[r²SCAN] GaFe3Ta2(10-10) surface (P63/mmc), d_slab = 8.3 Å: net magnetization = 1.08 μB per atom
[r²SCAN] Fe2PVO7, thin (010)-oriented layer, ~8 Å thick ({11-20} of the parent hexagonal lattice): net magnetization = 0.73 μB per atom
[HSE06] PtFeCa2Sr2O8 (Amm2): net magnetization = 0.29 μB per atom
[r2SCAN+rVV10] Pt4CoFe5 (Pmmm): net magnetization = 1.91 μB per atom
[r²SCAN] InPd2Ti2, thin (100)-oriented layer, slab thickness of about 11 Å, indexed in the ordered cell, Pd atoms nearest the surface replaced with Cu (remark: doubtful: the cells may be in different spin or electronic states, so their differences needn't come from the stated change): net magnetization = 0.32 μB per atom
[r²SCAN] CoRhNi6Cu6 (Pm): net magnetization = 0.48 μB per atom
[PBEsol+SOC] Zn5Pd6Fe (C2/m): net magnetization = 0.29 μB per atom
[r²SCAN] CrSeI (Pmmn), two-dimensional (2D) nanosheet, N = 3 layers: net magnetization = 1.00 μB per atom
[optB88-vdW] NiPt6Mn2 (Fmmm) (remark: not the ground state): net magnetization = 0.93 μB per atom
[PBEsol] NiPdPtFe(100) surface (I-4m2), d_slab = 5.7 Å: net magnetization = 1.20 μB per atom
[PBEsol+U] Ni4SnSiO8 (F-43m): net magnetization = 0.57 μB per atom
[PBEsol] Al3CuNi2Y3, thin (10-10)-oriented layer, slab thickness of about 12 Å, indexed in the ordered cell, Y atoms nearest the surface replaced with Er: net magnetization = 0.27 μB per atom